DFT results

When the third transition state in the aqueous cleavage of the Si-N bond of Si(NHSiH3)2F-NHSiH3 (a cluster model of silicon nitride) by OH⁻ with N(CH3)4⁺ (3 further explicit waters, etchant at 1 mol/L, its parts already together, associative path; at this point: Si-N breaks and H transfer) is calculated with ωB97M-V/SMD//B3LYP-D4, the Wiberg bond order between the central Si and the leaving N is 0.20, the IAO charge on the central Si atom is 1.82 e and the IAO charge q(N) of the leaving atom is -0.96 e.
We ran ωB97M-V/SMD//B3LYP-D4 on the third transition state in the aqueous cleavage of the Si-N bond of Si(OH)3-NHSiH3 (a cluster model of silicon nitride) by water (helped by ethylenediamine) (3 further explicit waters, etchant at 1 mol/L, associative path; at this point: Si-N breaks) and found that its Wiberg bond order between the central Si and the leaving N is 0.21, its IAO charge on the central Si atom is 1.87 e and its IAO charge q(N) of the leaving atom is -0.96 e.
We ran ωB97M-V/SMD//B3LYP-D4 on the second intermediate in the aqueous cleavage of the Si-N bond of Si(NH2)2(OH)-NHSiH3 (a cluster model of silicon nitride) by water (helped by NH4⁺) (3 further explicit waters, etchant at 1 mol/L, associative path; at this point: adduct) and found that its Wiberg bond order between the central Si and the leaving N is 0.42, its IAO charge on the central Si atom is 1.78 e and its IAO charge q(N) of the leaving atom is -0.93 e.
When the first transition state (TS1) for breaking the Si-N bond of the Si3N4 model cluster Si(NHSiH3)2(OH)-NHSiH3 with H2F3⁻(aq) (3 further explicit waters, etchant at 1 mol/L, associative path; at this point: Si-F forms) is calculated with ωB97M-V/SMD//B3LYP-D4, the Wiberg bond order between the central Si and the leaving N is 0.53, the IAO charge on the central Si atom is 1.79 e, the IAO charge q(N) of the leaving atom is -0.95 e and the bond order (Wiberg) of the nascent Si–F bond is 0.12.
We ran ωB97M-V/SMD//B3LYP-D4 on the second intermediate in the aqueous cleavage of the Si-N bond of Si(OSiH3)2(OH)-NHSiH3 (a cluster model of silicon oxynitride) by water (helped by H3PO4) (3 further explicit waters, etchant at 1 mol/L, associative path; at this point: adduct) and found that its Wiberg bond order between the central Si and the leaving N is 0.39, its IAO charge on the central Si atom is 1.84 e and its IAO charge q(N) of the leaving atom is -0.93 e.
When the first transition state in the aqueous cleavage of the Si-N bond of Si(NHSiH3)2F-NHSiH3 (a cluster model of silicon nitride) by HF2⁻ with NH4⁺ (3 further explicit waters, etchant at 1 mol/L, its parts already together, associative path; at this point: Si-F forms) is calculated with ωB97M-V/SMD//B3LYP-D4, the Wiberg bond order between the central Si and the leaving N is 0.78, the IAO charge on the central Si atom is 1.82 e, the IAO charge q(N) of the leaving atom is -1.19 e and the bond order (Wiberg) of the nascent Si–F bond is 0.14.
We ran ωB97M-V/SMD//B3LYP-D4 on the sixth transition state in the aqueous cleavage of the Si-N bond of Si(NH2)F2-NHSiH3 (a cluster model of silicon nitride) by F⁻ (3 further explicit waters, etchant at 1 mol/L, associative path; at this point: H transfer) and found that its Wiberg bond order between the central Si and the leaving N is 0.38, its IAO charge on the central Si atom is 1.90 e and its IAO charge q(N) of the leaving atom is -0.94 e.
When the first transition state in the aqueous cleavage of the Si-N bond of SiF3-N(SiH3)2 (a cluster model of silicon nitride) by acid hydrolysis with H3O⁺ (3 further explicit waters, etchant at 1 mol/L, associative path; at this point: Si-O forms) is calculated with ωB97M-V/SMD//B3LYP-D4, the Wiberg bond order between the central Si and the leaving N is 0.82, the IAO charge on the central Si atom is 2.03 e, the IAO charge q(N) of the leaving atom is -1.35 e and the bond order (Wiberg) of the nascent Si–O bond is 0.13.
We ran ωB97M-V/SMD//B3LYP-D4 on Si(CH3)(NH2)2–NHSiH3 in an aqueous environment (before any attack on the bond shown by the dash) and found that its Wiberg bond order between the central Si and the leaving N is 0.75, its IAO charge on the central Si atom is 1.68 e, its IAO charge q(N) of the leaving atom is -1.20 e, its HOMO energy is -9.227 eV and its energy of the lowest unoccupied molecular orbital (which may be diffuse) is 0.889 eV.
We ran ωB97M-V/SMD//B3LYP-D4 on TS1 of Si(NH2)3-NHSiH3 + H2O (silicon nitride cluster model, Si–N cleavage, H2SO4-assisted, aq.) (3 further explicit waters, etchant at 1 mol/L, its parts already together, associative path; at this point: Si-O forms) and found that its Wiberg bond order between the central Si and the leaving N is 0.86, its IAO charge on the central Si atom is 1.77 e, its IAO charge q(N) of the leaving atom is -1.20 e and its bond order (Wiberg) of the nascent Si–O bond is 0.12.
When the fifth transition state in the aqueous cleavage of the Si-N bond of Si(NH2)2(OH)-NHSiH3 (a cluster model of silicon nitride) by acid hydrolysis with H3O⁺ (3 further explicit waters, etchant at 1 mol/L, associative path; at this point: Si-N breaks) is calculated with ωB97M-V/SMD//B3LYP-D4, the Wiberg bond order between the central Si and the leaving N is 0.15, the IAO charge on the central Si atom is 1.82 e and the IAO charge q(N) of the leaving atom is -0.99 e.
When the first transition state in the aqueous cleavage of the Si-N bond of Si(OSiH3)3-NHSiH3 (a cluster model of silicon oxynitride) by OH⁻ (3 further explicit waters, etchant at 1 mol/L, associative path; at this point: Si-O forms) is calculated with ωB97M-V/SMD//B3LYP-D4, the Wiberg bond order between the central Si and the leaving N is 0.79, the IAO charge on the central Si atom is 1.85 e, the IAO charge q(N) of the leaving atom is -1.18 e and the bond order (Wiberg) of the nascent Si–O bond is 0.15.
We ran ωB97M-V/SMD//B3LYP-D4 on the sixth transition state in the aqueous cleavage of the Si-N bond of Si(NH2)3-NHSiH3 (a cluster model of silicon nitride) by H3PO4 with H3O⁺ (3 further explicit waters, etchant at 1 mol/L, its parts already together, associative path; at this point: Si-N breaks) and found that its Wiberg bond order between the central Si and the leaving N is 0.07, its IAO charge on the central Si atom is 1.82 e and its IAO charge q(N) of the leaving atom is -1.02 e.
When the fourth intermediate in the aqueous cleavage of the Si-N bond of Si(NH2)2F-NHSiH3 (a cluster model of silicon nitride) by water (3 further explicit waters, in pure water, associative path; at this point: adduct) is calculated with ωB97M-V/SMD//B3LYP-D4, the Wiberg bond order between the central Si and the leaving N is 0.41, the IAO charge on the central Si atom is 1.80 e, the IAO charge q(N) of the leaving atom is -0.94 e and the new-bond Si–O Wiberg index is 0.89.
We ran ωB97M-V/SMD//B3LYP-D4 on the second intermediate in the aqueous cleavage of the Si-N bond of Si(NH2)3-NH2 (a cluster model of silicon nitride) by water (helped by ethylenediamine) (3 further explicit waters, etchant at 1 mol/L, associative path; at this point: adduct) and found that its Wiberg bond order between the central Si and the leaving N is 0.33, its IAO charge on the central Si atom is 1.71 e, its IAO charge q(N) of the leaving atom is -0.77 e and its new-bond Si–O Wiberg index is 0.69.
We ran ωB97M-V/SMD//B3LYP-D4 on the second transition state in the aqueous cleavage of the Si-N bond of Si(NHSiH3)(OH)2-NHSiH3 (a cluster model of silicon nitride) by F⁻ (3 further explicit waters, etchant at 1 mol/L, associative path; at this point: H transfer) and found that its Wiberg bond order between the central Si and the leaving N is 0.50, its IAO charge on the central Si atom is 1.83 e and its IAO charge q(N) of the leaving atom is -1.04 e.
We ran ωB97M-V/SMD//B3LYP-D4 on the second transition state in the aqueous cleavage of the Si-N bond of Si(OH)3-NHSiH3 (a cluster model of silicon nitride) by water (helped by acetic acid) (3 further explicit waters, etchant at 1 mol/L, associative path; at this point: H transfer) and found that its Wiberg bond order between the central Si and the leaving N is 0.40, its IAO charge on the central Si atom is 1.85 e and its IAO charge q(N) of the leaving atom is -0.94 e.
When the first intermediate in the aqueous cleavage of the Si-N bond of Si(OSiH3)2(OH)-NHSiH3 (a cluster model of silicon oxynitride) by F⁻ (3 further explicit waters, etchant at 1 mol/L, associative path; at this point: adduct) is calculated with ωB97M-V/SMD//B3LYP-D4, the Wiberg bond order between the central Si and the leaving N is 0.76, the IAO charge on the central Si atom is 1.84 e, the IAO charge q(N) of the leaving atom is -1.18 e and the new-bond Si–F Wiberg index is 0.44.
When the third intermediate in the aqueous cleavage of the Si-N bond of SiF3-NHSiH3 (a cluster model of silicon nitride) by acetic acid (3 further explicit waters, etchant at 1 mol/L, associative path; at this point: adduct) is calculated with ωB97M-V/SMD//B3LYP-D4, the Wiberg bond order between the central Si and the leaving N is 0.45, the IAO charge on the central Si atom is 2.01 e, the IAO charge q(N) of the leaving atom is -0.95 e and the new-bond Si–O Wiberg index is 0.73.
We ran ωB97M-V/SMD//B3LYP-D4 on the fourth transition state in the aqueous cleavage of the Si-N bond of SiF3-NH2 (a cluster model of silicon nitride) by H3PO4 (3 further explicit waters, etchant at 1 mol/L, associative path; at this point: Si-N breaks and 4 H transfers) and found that its Wiberg bond order between the central Si and the leaving N is 0.15, its IAO charge on the central Si atom is 1.98 e and its IAO charge q(N) of the leaving atom is -0.84 e.
When the third intermediate in the aqueous cleavage of the Si-N bond of Si(NH2)3-N(SiH3)2 (a cluster model of silicon nitride) by water (helped by H3PO4) (3 further explicit waters, etchant at 1 mol/L, associative path; at this point: adduct) is calculated with ωB97M-V/SMD//B3LYP-D4, the Wiberg bond order between the central Si and the leaving N is 0.73, the IAO charge on the central Si atom is 1.75 e, the IAO charge q(N) of the leaving atom is -1.34 e and the new-bond Si–O Wiberg index is 0.81.
When the second transition state in the aqueous cleavage of the Si-N bond of SiH3-NHSiH3 (a cluster model of hydrogen-rich nitride or polysilazane) by water (helped by H3PO4) (3 further explicit waters, etchant at 1 mol/L, associative path; at this point: Si-N breaks and H transfer) is calculated with ωB97M-V/SMD//B3LYP-D4, the Wiberg bond order between the central Si and the leaving N is 0.33, the IAO charge on the central Si atom is 0.95 e and the IAO charge q(N) of the leaving atom is -0.95 e.
We ran ωB97M-V/SMD//B3LYP-D4 on the sixth transition state in the aqueous cleavage of the Si-N bond of Si(NH2)2F-NH2 (a cluster model of silicon nitride) by H3PO4 (3 further explicit waters, etchant at 1 mol/L, associative path; at this point: Si-N breaks) and found that its Wiberg bond order between the central Si and the leaving N is 0.07, its IAO charge on the central Si atom is 1.90 e and its IAO charge q(N) of the leaving atom is -0.86 e.
When the intermediate in the aqueous cleavage of the Si-N bond of Si(NHSiH3)2(OH)-NHSiH3 (a cluster model of silicon nitride) by HF2⁻ with NH4⁺ (3 further explicit waters, etchant at 1 mol/L, its parts already together, associative path; at this point: adduct) is calculated with ωB97M-V/SMD//B3LYP-D4, the Wiberg bond order between the central Si and the leaving N is 0.43, the IAO charge on the central Si atom is 1.78 e, the IAO charge q(N) of the leaving atom is -0.95 e and the new-bond Si–F Wiberg index is 0.46.